Calculated properties

compound & system & theory & d(Ni-Cl) for the reacting bond of reactant 1 [angstrom] & MBO of the reacting Ni–Cl bond in reactant 1 & Ni partial charge in the first reactant (Hirshfeld scheme) [e] & d(Si–H) of the reacting bond in the second reactant [angstrom] & Mayer bond order in reactant 2 of the Si–H bond involved in the reaction & charge on the silicon centre in the second reactant by Hirshfeld partitioning [e] \\
\hline
the gas-phase ligand exchange Ni(tmeda)Cl2 + SiH(CH3)3 → NiH(tmeda)Cl + SiCl(CH3)3 & tmeda: tetramethylethylenediamine & ωB97X-D3(BJ) & 2.21 & 0.83 & 0.28 & 1.49 & 0.94 & 0.36 \\